Computed values

Q: What does PBEsol on HSE06 geometries give for a Tc dopant on a Ga site in GaN (gallium mononitride) (charge +2, spin 1, about C3v symmetry, nucleus: Ga with 4 N at 1.94 to 1.95 Å, 5.24 Å from the atom with the most spin) (remark: the isotropic part lacks core polarization)?
A: The isotropic hyperfine parameter a(⁶⁹Ga) is -1.35 MHz and the ⁶⁹Ga anisotropic hyperfine parameter b (A∥ = a + 2b) is 0.15 MHz.

Q: What does DD-PBE0 on HSE06 geometries give for the F_O-Fe_Ga associate in β-Ga2O3 in C2/m (charge 0, spin 2, on the O site with 3 Ga at a mean 1.91 Å and the Ga site with 6 O at a mean 2.00 Å, about C1 symmetry, nucleus: Ga with 4 O at 1.81 to 1.86 Å, 3.37 Å from the atom with the most spin) (remark: the isotropic part lacks core polarization)?
A: The isotropic hyperfine parameter a(⁶⁹Ga) is 9.76 MHz and the ⁶⁹Ga anisotropic hyperfine parameter b (A∥ = a + 2b) is 0.69 MHz.